DFT results

At the r2SCAN+rVV10 with HSE06 band edges level, trigonal GeO₂(101̄0) with a hexagonal C(0001) overlayer (remark: this method failed a lab check: a barrier's change between two metals on one substrate) shows an E_c − E_F at the interface of 0.37 eV and an E_F − E_v at the interface of 5.06 eV.
According to r2SCAN, GaNiV₂ (P4/mmm) (remark: The state that began with all its spins parallel has lost its moments, and lies 42 meV per spin above this order in r2SCAN, which is far less than parallel spins do in the model. So its spins don't follow the model, and none of these values can be relied on) has a critical temperature for antiferromagnetic order of 330 K.
According to r2SCAN, In₂ZnCa₈ (Immm) has a maximum ρλ over the transport axes of 71.9 ×10⁻¹⁶ Ω m².
At the r2SCAN level, Pt₄PdRh₄ (I4/mmm) shows a V_zz(Pt) of -0.47 ×10²¹ V/m² and a platinum electric field gradient (EFG) asymmetry parameter of 0.58.
According to r2SCAN + SOC, holes in NiMoP₈ (P3̄1c) (remark: The undoped crystal's own electrons and holes change the coefficient by 10 μV/K or more up to 10²¹ per cm³ at 300 K, up to 10²¹ at 600 K and up to 10²¹ at 900 K, and the second set's often at heavier doping and lower temperature too. Those values hang on the overlap, and on giving electrons and holes the same relaxation time. r2SCAN can close a real gap) has a Seebeck coefficient (1e+18 cm⁻³ doping, 600 K) of 8 μV K⁻¹ and a Seebeck coefficient (1e+19 cm⁻³ doping, 600 K) of 9 μV K⁻¹.
According to HSE06 + SOC, the In₀.₄₃₇₅Al₀.₅₆₂₅As₀.₅P₀.₅–InGaP (In content 87.5%) heterointerface, pseudomorphic on In₀.₈₇₅Ga₀.₁₂₅P(001) has a conduction band discontinuity ΔE_c (positive if higher in the second layer) of -0.488 eV.
According to r2SCAN+U, bartelkeite (PbFeGe₃O₇(OH)₂·H₂O) (at 300 K) has a wavenumber below which modes carry 90% of the heat in a polycrystal with 100 nm grains of 303 1/cm.
According to r2SCAN, 193Ir Mössbauer spectroscopy of Ga₂Ir₂Si (P3̄m1) has a ΔE_Q(Ir) of -0.38 mm/s, a V_zz(Ir) of -2.45 ×10²¹ V/m² and an iridium electric field gradient (EFG) asymmetry parameter of 0.00.
According to r2SCAN+rVV10, BiAuS2 (Cm) has a V_zz(Au) of -45.0 ×10²¹ V/m², a gold electric field gradient (EFG) asymmetry parameter of 0.37, an Au NQCC (absolute value) of 595 MHz and a highest-frequency Au NQR line of 304 MHz.
At the HSE06 + SOC level, electron carriers in TiFeTe (F4̄3m) shows a Seebeck coefficient (1e+18 cm⁻³ doping, 300 K) of -808 μV K⁻¹, a Seebeck coefficient (1e+19 cm⁻³ doping, 300 K) of -610 μV K⁻¹, a Seebeck coefficient (1e+20 cm⁻³ doping, 300 K) of -414 μV K⁻¹ and a Seebeck coefficient (1e+21 cm⁻³ doping, 300 K) of -228 μV K⁻¹.
According to HSE06, Ni on Si's site in amorphous HfSiO4 (mean over sites) (remark: this method failed its lab check; a learned potential made the glass; only 1 of 6 sites gave a value) has a U_eff = E(q+1) + E(q−1) − 2E(q) at q = -1 of 1.44 eV.
At the r2SCAN with HSE06 band edges level, substitutional vanadium on the Mg site in MgCa₄Si₂N₆ (Fddd) (in the growth that favours it most) shows a formation energy E_f of the defect with charge +3 for a Fermi level at the top of the valence band of -1.70 eV and a formation energy E_f of the defect with charge +1 for a Fermi level at the top of the valence band of -0.54 eV.
At the r2SCAN + SOC level, holes in Cd₄MgTe₅ (R3m) shows a (S²σ/τ)_max at T = 300 K of 3.7 ×10¹⁰ W/(m K² s), a (S²σ/τ)_max at T = 600 K of 11 ×10¹⁰ W/(m K² s) and a (S²σ/τ)_max at T = 900 K of 21 ×10¹⁰ W/(m K² s).
According to r2SCAN, Sn₄PtRhCa₂ (Amm2) has a V_zz(Pt) of -6.21 ×10²¹ V/m² and a platinum electric field gradient (EFG) asymmetry parameter of 0.66.
At the r2SCAN + SOC level, Cr₅Te₈ (P3̄m1) shows a magnetic anisotropy energy density of 0.080 MJ/m³ and a magnetic anisotropy energy (MAE) of 0.033 meV per magnetic atom.
At the r2SCAN level, Rh2Sn (Pnma) shows a spin-wave exchange stiffness D of 590 meV Å² and an A_ex of 1.6 pJ/m.
At the r2SCAN+rVV10 level, the Ti₂AlN(0001)/Cu₃NbS₄(110) interface shows an interfacial dipole of -0.66 eV.
At the r2SCAN + SOC level, Pt₄Pd₇Ru (P3̄m1) shows a magnetic anisotropy energy density of 0.40 MJ/m³ and a magnetic anisotropy energy (MAE) of 0.064 meV per magnetic atom.
At the r2SCAN + SOC level, MnCrTi (Imma) shows a magnetic anisotropy energy density of 0.22 MJ/m³, a magnetic anisotropy energy (MAE) of 0.027 meV per magnetic atom, a magnetic anisotropy field H_K of 2.2 T, a κ (magnetic hardness) of 2.07 and an upper limit of the energy product of 13 kJ/m³.
At the r2SCAN level, Au₂Ag₃La₄ (P3̄m1) shows a V_zz(Au) of -5.59 ×10²¹ V/m², a gold electric field gradient (EFG) asymmetry parameter of 0.00, an Au NQCC (absolute value) of 73.9 MHz and a highest-frequency Au NQR line of 36.9 MHz.
At the r2SCAN level, 193Ir Mössbauer spectroscopy of IrY₂Si (Amm2) shows a ΔE_Q(Ir) of 3.35 mm/s, a V_zz(Ir) of 20.0 ×10²¹ V/m² and an iridium electric field gradient (EFG) asymmetry parameter of 0.73.
According to r2SCAN + SOC, CrLaAs₂ (R3̄m) has a m_orb(Cr) for M ∥ c of -0.001 μB, a m_orb(As) for M ∥ c of 0.002 μB, an orbital moment of Cr for a-axis magnetisation of -0.004 μB and an orbital moment of As for a-axis magnetisation of 0.002 μB.
According to r2SCAN+rVV10, Cs8I4Br3 (C2/m) has a first-neighbor distance r(Cs–Br) of 3.65 Å and a first-neighbor distance r(Cs–I) of 3.74 Å.
At the r2SCAN+U+rVV10 shifted to the HSE06 gap level, FePdBr6 (C2/m) shows a direct-transition absorption coefficient α(589 nm) of 50 per μm.